transition-state theory on r2SCAN+rVV10 predicts that 1-octanethiol adsorbed on bare W(110) (1.48 nm² cell, gas at 10 Pa) has a log10 of the equilibrium fractional coverage by the intact molecule, ignoring reactions (250 °C) of 0.0.
transition-state theory on HSE06-D3(BJ)//r2SCAN+rVV10 predicts that trimethylamine adsorbed on amorphous Al2O3 with 7.2 OH per nm² (1.11 nm² cell, gas at 10 Pa) (remark: not checked against measurements; one patch of a glass that a learned potential made; the slab has a lower form) has a log10 of the equilibrium fractional coverage by the intact molecule, ignoring reactions (250 °C) of -1.5.
transition-state theory on optB88-vdW//r2SCAN+rVV10 predicts that H2O adsorbed on a full inhibitor layer of butylphosphonic acid (bound by BuPO3H2 → PC4H10O3* + ½ H2; 5.9 per nm²) on pristine Mo(110) (lateral cell area 1.54 nm², under 10 Pa of gas) (remark: r2SCAN+rVV10 missed its lab check on layers' densities and losses; includes a rearrangement of the surface) has a log10 of the equilibrium fractional coverage by the intact molecule, ignoring reactions (250 °C) of -8.5.
transition-state theory on r2SCAN+rVV10 gives butanethiol adsorbed on a-SiO2 slab with 4.1 surface OH per nm² (lateral cell area 1.45 nm², under 10 Pa of gas) (remark: not checked against measurements; one patch of a glass that a learned potential made; the slab has a lower form) a log10 of the equilibrium fractional coverage by the intact molecule, ignoring reactions (250 °C) of -5.1.
transition-state theory on r2SCAN+rVV10 predicts that tetrakis(ethylmethylamido)hafnium adsorbed on a full inhibitor layer of (dimethylamino)trimethylsilane (bound by SiMe3(NMe2) → SiC5H14N* + ½ H2; 1.9 per nm²), less one molecule per cell, on pristine Ru(0001) (lateral cell area 1.57 nm², under 10 Pa of gas) (remark: not checked against measurements; the inhibitors move aside, over an unknown barrier; with estimated vibrations) has a log10 of the equilibrium fractional coverage by the intact molecule, ignoring reactions (250 °C) of 0.0.
transition-state theory on HSE06-D3(BJ)//r2SCAN+rVV10 predicts that bis(ethylcyclopentadienyl)ruthenium adsorbed on a full inhibitor layer of hexafluoroacetylacetone (enol) (bound by Hhfac + NH2* → C5HO2F6* + NH3; 1.7 per nm²) on amorphous Si3N4 surface with 4.3 NH2 nm⁻² and 4.3 NH nm⁻² (lateral cell area 1.16 nm², under 10 Pa of gas) (remark: not checked against measurements; one patch of a glass that a learned potential made; the slab has a lower form; with estimated vibrations) has a log10 of the equilibrium fractional coverage by the intact molecule, ignoring reactions (250 °C) of -9.6.
transition-state theory on rev-vdW-DF2//r2SCAN+rVV10 predicts that HfCl4 adsorbed on a full inhibitor layer of acetylacetone (enol) (bound by Hacac + OH* → C5H7O2* + H2O; 3.1 per nm²), less one molecule per cell, on a-Ta2O5 slab with 4.7 surface OH per nm² (lateral cell area 1.27 nm², under 10 Pa of gas) (remark: not checked against measurements; one patch of a glass that a learned potential made; the slab has a lower form; with estimated vibrations) has a log10 of the equilibrium fractional coverage by the intact molecule, ignoring reactions (250 °C) of 0.0.
transition-state theory on rev-vdW-DF2//r2SCAN+rVV10 predicts that (cyclopentadienyl)tris(dimethylamido)hafnium adsorbed on a full inhibitor layer of pyridine (bound by pyridine → C5H4N* + ½ H2; 4.7 per nm²) on bare Cu(111) (1.48 nm² cell, gas at 10 Pa) (remark: not checked against measurements; with estimated vibrations) has a log10 of the equilibrium fractional coverage by the intact molecule, ignoring reactions (250 °C) of -10.8.
transition-state theory on rev-vdW-DF2//r2SCAN+rVV10 predicts that RuO4 adsorbed on a-HfO2 slab with 6.7 surface OH per nm² (lateral cell area 1.19 nm², under 10 Pa of gas) (remark: not checked against measurements; a structure isn't fully relaxed; one patch of a glass that a learned potential made) has a log10 of the equilibrium fractional coverage by the intact molecule, ignoring reactions (250 °C) of -6.3.
transition-state theory on rev-vdW-DF2//r2SCAN+rVV10 gives tricarbonyl(1,3-cyclohexadiene)ruthenium adsorbed on a full inhibitor layer of bis(dimethylamino)dimethylsilane (bound by SiMe2(NMe2)2 → SiC4H12N* + C2H6N*; 1.1 per nm²), less one molecule per cell, on bare TiN(100) (1.78 nm² cell, gas at 10 Pa) (remark: not checked against measurements; with estimated vibrations) a log10 of the equilibrium fractional coverage by the intact molecule, ignoring reactions (250 °C) of -6.9.
transition-state theory on rev-vdW-DF2//r2SCAN+rVV10 gives MoO2Cl2 adsorbed on a full inhibitor layer of acetylacetone (enol) (bound by Hacac + OH* → C5H7O2* + H2O; 3.0 per nm²) on hydroxylated (-111) surface of monoclinic ZrO2, with 4.5 bridging OH groups per nm² (lateral cell area 1.33 nm², under 10 Pa of gas) (remark: not checked against measurements; with estimated vibrations) a log10 of the equilibrium fractional coverage by the intact molecule, ignoring reactions (400 °C) of -11.1.